Calculated properties

Compound & System & Theory & Remark & Share of the named motion in the band [%] \\
\hline
hydroxylated α-cristobalite SiO$_{2}$(101) (single silanols, 4.9 OH/nm²) & band of the Si-O stretch of OH bonded to Hf and Si (mixed with the motion of the slab's own bonds; one mode per cell) at the reacting site after the step O-H* + HfBr4 → O-HfBr3* + HBr, 1.6 nm² surface cell & r2SCAN+rVV10 & the product may have lower forms; less sure, as it couples to atoms that were held & 65 \\
(2×1)-reconstructed Si(100) surface with each dimer atom capped by a single H & band of the antisymmetric deformation of CH3 bonded to C (mixed with the scissor of CH2 bonded to C and N; antisymmetric deformation of CH3 bonded to N; 7 modes per cell) at the reacting site after the step Si-H* + Hf(NEtMe)4 → Si-Hf(NEtMe)3* + HNEtMe, 1.2 nm² surface cell & r2SCAN+rVV10 & the product may have lower forms & 61 \\